Computed values

Crystal  Case  Functional  Remark  Result
the reaction Ru(tmm)(CO)3* → Ru(CO)3* + tmm* on Ru(0001)  tmm: trimethylenemethane  harmonic transition-state theory on RPBE//rev-vdW-DF2  a ligand is bound by another atom than usual; DFT didn't follow the whole path  log10 of the backward rate constant in s⁻¹ (300 °C, per site at unit coverages) -1.6
dissociation SiH2I2* → SiHI2* + H* on the mixed Ru/Si-terminated RuSi(110) surface (CsCl structure) precovered with 3.1 PF3 per nm²  0.97 nm² surface supercell  harmonic transition-state theory on r²SCAN+rVV10//rev-vdW-DF2  the same calculation in rev-vdW-DF2 missed its lab check on clean surfaces' barriers  log10 of the backward rate constant in s⁻¹ (300 °C, per site at unit coverages) 4.2; log10 of the reaction probability per collision from the gas (300 °C, if the layer doesn't block it) 0.0
SiH3Cl* → SiH3* + Cl* step on CoSi2(111) with Si termination and 3.4 EtCp per nm² preadsorbed  1.49 nm² surface supercell  harmonic transition-state theory on optB88-vdW//rev-vdW-DF2  the same calculation in rev-vdW-DF2 missed its lab check on clean surfaces' barriers; the layer rearranges into a lower form than its reference; the surface itself rearranges; the layer has a lower arrangement that the search missed; no saddle, and the path may rise further  log10 of the backward rate constant in s⁻¹ (300 °C, per site at unit coverages) -8.5
dissociation of adsorbed SiHCl3 into adsorbed SiHCl2 and adsorbed Cl on the Si-terminated (011) surface of PtSi (b < a < c setting) precovered with 15.8 Si per nm²  1.58 nm² surface supercell  harmonic transition-state theory on optB88-vdW//rev-vdW-DF2  the same calculation in rev-vdW-DF2 missed its lab check on clean surfaces' barriers; the surface itself rearranges; the layer rearranges into a lower form than its reference; the layer rearranges into a higher form than its reference, and a lower one may exist; the search may have missed a lower arrangement of the layer; the saddle is mainly another motion than the bond's breaking  log10 of the backward rate constant in s⁻¹ (300 °C, per site at unit coverages) -3.1
the reaction Zr(N(CH3)2)3(Cp)* → Zr(N(CH3)2)2(Cp)* + N(CH3)2* on Al-terminated D023-ZrAl3(110)  -  harmonic transition-state theory on RPBE//rev-vdW-DF2  -  log10 of the backward rate constant in s⁻¹ (300 °C, per site at unit coverages) -8.7; log10 of the reaction probability per collision from the gas (300 °C) -19.0
CH2CCHNH* → CH2CCHN* + H* on Al/Cu-terminated θ-CuAl2(101)  -  harmonic transition-state theory on rev-vdW-DF2  this method missed its lab check on barriers; the surface itself rearranges  log10 of the backward rate constant in s⁻¹ (300 °C, per site at unit coverages) -0.3
Si3H8* dissociation to SiH3SiHSiH3* and H* on the Co/Si-terminated CoSi(100) surface at a preadsorbed CO coverage of 3.4 nm⁻²  1.17 nm² surface supercell  harmonic transition-state theory on optB88-vdW//rev-vdW-DF2  the same calculation in rev-vdW-DF2 missed its lab check on clean surfaces' barriers; an adsorbate has partly split; the barrier may be too low, as DFT didn't follow the whole path  log10 of the backward rate constant in s⁻¹ (300 °C, per site at unit coverages) 5.9
reaction Ru(acac)2* → Ru(acac)* + acac* on Al-terminated RuAl(100) precovered with 7.4 Al per nm²  1.61 nm² cell, acac: acetylacetonate  harmonic transition-state theory on rev-vdW-DF2  this method missed its lab check on clean surfaces' barriers; the surface itself rearranges  log10 of the backward rate constant in s⁻¹ (300 °C, per site at unit coverages) 3.2
reaction Ir(EtCp)* → Ir(cyclo[C(CH2CH2)CHCHCHCH])* + H* on Ir(100)  -  harmonic transition-state theory on r²SCAN+rVV10//rev-vdW-DF2  the same calculation in rev-vdW-DF2 missed its lab check on barriers; an adsorbate's ring lies on the surface, and has nearly left its metal  log10 of the backward rate constant in s⁻¹ (300 °C, per site at unit coverages) 2.7
the reaction SiH3Cl* → SiH2Cl* + H* on Si-terminated C54-TiSi2(111) precovered with 5.9 I per nm²  1.36 nm² cell  harmonic transition-state theory on RPBE//rev-vdW-DF2  the surface itself rearranges; the layer has a lower arrangement that the search missed; the saddle has no imaginary mode on a rigid slab; the layer rearranges into a higher form than its reference, and a lower one may exist  log10 of the backward rate constant in s⁻¹ (300 °C, per site at unit coverages) 9.9
reaction AlH(CH3)2* → AlH(CH3)* + CH3* on Al-terminated γ-TiAl(110) precovered with 4.4 N(CH3)2 per nm²  1.37 nm² surface supercell  harmonic transition-state theory on rev-vdW-DF2  this method missed its lab check on clean surfaces' barriers; the layer rearranges into a higher form than its reference, and a lower one may exist; only an estimate, as no saddle converged; further bonds break past the saddle  log10 of the backward rate constant in s⁻¹ (300 °C, per site at unit coverages) -0.1; log10 of the reaction probability per collision from the gas (300 °C, if the layer doesn't block it) -5.1
Si3H8(ads) → SiH3SiHSiH3(ads) + H(ads) on iPr-dad-precovered (0.6 nm⁻²) Ni/Si-terminated NiSi(111)  1.54 nm² cell, iPr-dad: 1,4-diisopropyl-1,4-diazabutadiene  harmonic transition-state theory on RPBE//rev-vdW-DF2  getting through the layer probably has a higher barrier; no saddle, as the path falls straight to the products  log10 of the backward rate constant in s⁻¹ (300 °C, per site at unit coverages) 0.5; log10 of the reaction probability per collision from the gas (300 °C, if the layer doesn't block it) -8.6
reaction AlCpI2* → AlI2* + (Cp)* on Al-terminated NiAl(100)  -  harmonic transition-state theory on rev-vdW-DF2  this method missed its lab check on barriers; an adsorbate has partly split  log10 of the backward rate constant in s⁻¹ (300 °C, per site at unit coverages) 6.1
reaction SiHCl3* → SiHCl2* + Cl* on Ni-terminated δ-Ni2Si(100) (axes b < a < c) precovered with 5.7 Cl per nm²  1.05 nm² surface supercell  harmonic transition-state theory on rev-vdW-DF2  this method missed its lab check on clean surfaces' barriers; the layer rearranges into a higher form than its reference, and a lower one may exist; the barrier may be too high, as the path starts above the reactants' lowest state  log10 of the backward rate constant in s⁻¹ (300 °C, per site at unit coverages) 1.8
the reaction COH* → OH* + C* on Si/Ti-terminated Ti5Si3(0001)  -  harmonic transition-state theory on RPBE//rev-vdW-DF2  the program warned about an electronic state; an adsorbed atom has sunk below the surface  log10 of the backward rate constant in s⁻¹ (300 °C, per site at unit coverages) -27.5